Simulation summary

Cu2Co2TeO6 [C2/m] | hybrid DFT (HSE06) | computed Eg 1.9 eV
BeCdO₄Sn [P-42c] | mTASK | computed Eg 2.7 eV
monoclinic AlNbO₄, applied [100]–[010] shear of +4.5% | LAK | computed Eg 4.2 eV
AgCN [R3m], biaxially strained by +0.5% in the (11-20) plane | rev-vdW-DF2 | computed Eg 3.1 eV
PdNiF6 [R-3], spins parallel | hybrid DFT (HSE06) | computed Eg 2.8 eV
Cl₄Cu₂Mg [Aem2] | hybrid DFT (HSE06) | computed Eg 2.9 eV
GdNSc₂Zn [P4/mmm], external pressure of 7.5 GPa | hybrid DFT (HSE06) | computed Eg 0.0 eV
TiMo2Si3Ge3 [C2], -1.2% uniaxial strain along [010] | hybrid DFT (HSE06) | computed Eg 0.0 eV
Fe2Co5Ni [I4/mmm], -3% uniaxial strain along [001] | DFT-LDA | computed Eg 0.0 eV
AlAuB4 [P6/mmm], at 6 GPa | hybrid DFT (HSE06) | computed Eg 0.0 eV
CsCl-type AlIr, +1.5% strain along the [001] axis, no transverse cell relaxation | DFT (PBEsol) | computed Eg 0.0 eV
NPbTi₂ [R-3m] | DFT (PBEsol) | computed Eg 0.0 eV
HgZnTe2 [P3m1] | EV93 | computed Eg 0.4 eV
KAlTe2 [P42/m], +3% biaxial strain in the (001) plane | mBJ | computed Eg 3.0 eV
CoAu2CuSn4 [P3m1] | HISS | computed Eg 0.0 eV
Fe₂MnSi [Fm-3m], biaxially strained by +1.5% in the (001) plane | MS-B86bl | computed Eg 0.0 eV
Al₅CuIrNb [P3m1] | hybrid DFT (HSE06) | computed Eg 0.0 eV
BaBi₄Br₂O₆ [I4/mmm] | DFT (PBEsol) | computed Eg 0.0 eV
CO₂ phase I | r2SCAN+rVV10 | computed Eg 7.5 eV
InGa7Te3Se5 [P3m1] | GW (G0W0@r2SCAN) | computed Eg 1.3 eV
C₂₆H₁₂S₈ [P-1] | vdW-DF-cx (remark: doubtful: the cell may not be fully relaxed) | computed Eg 1.4 eV
A15 Nb3Al [Pm-3n], -1.5% uniaxial strain along [001], other dimensions held | HISS (remark: doubtful: the cell isn't fully relaxed) | computed Eg 0.0 eV [measured: unstrained Nb3Al (Pm-3n): band gap = 0 eV (a metal, no gap)]
Ta8SeS3 [I4mm], at 3 GPa | rev-vdW-DF2 | computed Eg 0.0 eV
B₂Mn [P6/mmm] | WC | computed Eg 0.0 eV [measured: band gap = 0 eV (a metal, no gap)]
SSe₅Sn₇Te [R3m] | DFT (r2SCAN) | computed Eg 0.0 eV
BaSSe₂ [P-42₁m] | DFT (r2SCAN) | computed Eg 1.3 eV
BiTa₅ [Cmmm] | hybrid DFT (HSE06) | computed Eg 0.0 eV
stannite CdCu₂SiTe₄ [I-42m], biaxially strained by +1.2% in the (110) plane | revPBE0 | computed Eg 1.9 eV
OsPd₈ [I4/mmm] | DFT (PBEsol) | computed Eg 0.0 eV
IKO₂ [C2/c] | DFT (PBEsol) | computed Eg 1.1 eV
C₄H₅N₃O₅ [P-1] | LMBJ | computed Eg 3.1 eV
Rb2CaMgSb2 [P-4m2], +1% uniaxial strain along [001] | DFT (PBEsol) | computed Eg 1.2 eV